According to r2SCAN, orthorhombic Au₂In₂Sn [Cmcm] has a reflectivity for light of wavelength 450 nm of 75 %, a reflectivity for light of wavelength 550 nm of 73 %, a reflectivity for light of wavelength 633 nm of 71 % and a reflectivity for light of wavelength 650 nm of 70 %.
According to r2SCAN+rVV10, orthorhombic C₃H₆MnN₄O₄ [Pca2₁] has an average Bader volume per Mn atom of 10.1 Å^3, an average Bader volume per C atom of 6.8 Å^3, an average Bader volume per O atom of 16.6 Å^3, an average Bader volume per N atom of 12.5 Å^3 and an average Bader volume per H atom of 3.1 Å^3.
At the HSE06 level, Ba2TmCu3O7 [Pmmm] (remark: 4f moments left out) shows a maximum absolute site-projected moment within Cu spheres of 0.65 μ_B.
At the r2SCAN level, TiZn5 [Cmmm] shows a single-crystal elastic constant C11 of 179 GPa, a single-crystal elastic constant C12 of 89.5 GPa, a single-crystal elastic constant C13 of 46.9 GPa, a single-crystal elastic constant C22 of 146 GPa, a single-crystal elastic constant C23 of 76.9 GPa and a single-crystal elastic constant C33 of 185 GPa.